According to HSE, BaSb2F8 (1 1 -1) [C2/m] (F-terminated, with 2 F beneath, from the bulk band edges) has an ionization energy of 7.7 eV.
At the HSE level, a pair made of Zr-site La and Si-site Al (La_Zr–Al_Si) in zirconium orthosilicate [I41/amd] (remark: Al_Si–La_Zr(+2) can rearrange into a lower defect; the host may rearrange around Al_Si–La_Zr(+2)) shows a total magnetic moment in charge state +2 of 2 μ_B.
At the r²SCAN level, the (101) surface of Ca5InAl2 [I4/mcm] (ending in half a plane of Ca over Ca and Al) shows an E_surf of 0.8 J m⁻².
At the r²SCAN level, TbWC2 (1 0 1) [Pnma] (Tb-terminated, with C and Tb beneath) shows an E_surf of 1.9 J m⁻².